First-principles data

With r2SCAN, we obtain for pyrite-type CdO2(100) an ionization potential (IP) of 4.84 eV.
Calculations on tetragonal La2SrTe4 (I-42d, tetragonal) with r2SCAN+rVV10 yield a calculated energy gap of 1.61 eV.
With r2SCAN+rVV10, we obtain for monoclinic CoGaLa4 (C2/c, monoclinic) a bulk modulus B of 22 GPa.
With r2SCAN+U, we obtain for the (110) surface of ZnFeCrO4 (Imma) (remark: may be polar) a surface energy σ of 1.66 J/m^2.
Calculations on orthorhombic Ag2HgO4Si (Fmm2, orthorhombic) with HSE06 yield a calculated energy gap of 1.15 eV.
With r2SCAN, we obtain for orthorhombic AgGeNa (Imm2, orthorhombic) a magnetic moment of 0.00 μB per atom.
With r2SCAN, we obtain for perovskite CrDyO3 a shear modulus of 107 GPa and a Young's modulus E of 274 GPa.
Calculations on C11b Si2W (temperature: 1600) with PET-MAD, by classical dynamics yield an average coefficient of linear thermal expansion between 300 K and 1600 K from MD simulations using a universal machine-learning potential of 9.8 10⁻⁶/K.